[DFT (LDA)] TaSiTe in No. 129 (remark: doubtful: it includes the strain energy of another functional's geometry): formation energy = -0.4 eV/atom
[DFT (LDA)] CaAl2Se4, (100) thin film, around 7 Å in thickness, indices relative to the ordered structure's axes, outermost Se exchanged for S: calculated smallest direct gap = 2.957 eV
[DFT-r2SCAN] Ta3Nb5P8 in Amm2, neutral Ta vacancy (site 1 of 2), 32-atom cell: mean outward shift of the defect site's first shell of neighbours = -0.018 Å, largest shift of a host atom = 0.072 Å
[r2SCAN+SOC] ordered Hf0.125Zr0.875N in No. 12, F_N (site 4 of 4), 1 of 24 replaced (remark: doubtful: it includes the strain energy of another functional's geometry): substitution energy = 0.4 eV
[DFT-r2SCAN] In2BiO5 in C2/c, N substituting for O (next to 2 Bi and 2 In), 1 in 20 (remark: doubtful: the average over energy may be far from the value at the Fermi level itself, and can even change the other way): density of states within about 0.4 eV of the Fermi level = 0.153 states/eV per atom
[DFT-PBEsol] Na2NiO2 in Immm, Al substituting for Ni, under -0.5% of biaxial strain in the (100) plane (on the ordered crystal's own axes), 25% Al: lattice constant a = 2.874 Å, lattice constant b = 4.542 Å, lattice constant c = 9.367 Å, mean distance from the doped site to its 4 nearest neighbours = 1.833 Å, change in volume per atom = 1.226 %
[DFT-r2SCAN] B24C5As in No. 1, close dopant pair (remark: doubtful: the cells may differ in a second way, such as a distortion that only some of them made, so their differences needn't come from the stated change): calculated widest gap near the Fermi level = 1.258 eV, calculated gap between filled and empty levels = 0.639 eV
[optB88-vdW] SrAgCrTe3(0 0 1) slab in No. 11, 9.4 Å thick: calculated band gap = 0.0 eV